DFT results

Within HSE06, Bi_Si in β-Si3N4 (charge state -1, Bi relaxed off-center, resembling an interstitial–vacancy pair) (remark: its small supercell probably lowers the symmetry) is found to have a smallest eigenvalue of the on-site force-constant matrix of Bi of 15.8 eV/Å², an on-site IFC of Bi (intermediate axis) of 16.7 eV/Å² and an on-site force constant of Bi along the stiffest direction of 30.7 eV/Å².